Simulation summary

CeMoO4Cl (C2/m) by HSE => calculated bandgap 2.7 eV
CaNiSi (Pnma) by r²SCAN => formation enthalpy -0.5 eV per atom
Hf2SnO6 (Pbcn), Sc at the Hf position by r²SCAN, against HSE06's band edges => dopant acceptor ionization energy E_A − E_V 1.13 eV, energy separation between the deepest defect level and the nearest band edge 1.13 eV
Sm2O3 (C2/m) by r²SCANh (remark: 4f moments left out) => magnetization M 0.0 μB/atom
(112) VGa3 surface (I4/mmm) by r²SCAN+rVV10 => electron work function 4.4 eV
(130) Y2PdN surface (Cmcm) by DFT-LDA => electron work function 3.4 eV
SrIr8O20 (P-421m) by r²SCAN, with faces that a learned potential relaxed and DFT didn't => nanoparticle formation energy ΔE_f at a size of 5 nm, using slab models relaxed only with a machine-learned interatomic potential -0.840 eV per atom
Re2AlGe (P4mm) by r²SCAN => magnetization M 0.0 μB/atom
MnTa3O6 (Immm) by r²SCAN => volume per atom 12 Å³/atom
Mg3(AsO4)2 (Cmce) by HSE => formation enthalpy -2.1 eV per atom; vs measured: Mg3(AsO4)2 (phase not stated): formation enthalpy -3059.8 kJ/mol (single crystal, 298.15 K)
Sn2GeO6 (Pbcn), (110) surface by r²SCAN+rVV10 => surface energy γ 1.8 J m⁻²
(001) BaTe3O9 surface (P21/m) by G₀W₀@r²SCAN, with the vacuum from r²SCAN => IP (G0W0) 7.34 eV, EA (G0W0) 3.51 eV
NaMn6Ti8O24 (Pmmm) by HSE => volume per atom 10 Å³/atom
CaMgPO3N (Pnma) by r²SCAN => volume per atom 12 Å³/atom
PbScAlS4 (P21) by r²SCAN => magnetization M 0.0 μB/atom
MgGeV2O8 (P1) by HSE => volume per atom 13 Å³/atom
Pt6CuGa (Fm-3m) by r²SCAN => volume per atom 15 Å³/atom
(111) Ta5B6 surface (Cmmm) by r²SCAN => surface energy γ 3.0 J m⁻²
InPa2O6 (P21/m), ISPIN = 1 by r²SCAN+rVV10 => volume per atom 14 Å³/atom
CaGaAlSiN4 (P31) by r²SCAN => bulk modulus K 178 GPa
Mg6Ta10C15 (Im-3m) by r²SCAN => bulk modulus K 234 GPa
Y3NiPd (R-3) by r²SCAN => calculated bandgap 0.0 eV
LiRh4In5 (Cmmm) by r²SCAN+rVV10 => magnetization M 0.0 μB/atom
La3RhC4 (Immm) by r²SCAN+rVV10 => calculated bandgap 0.0 eV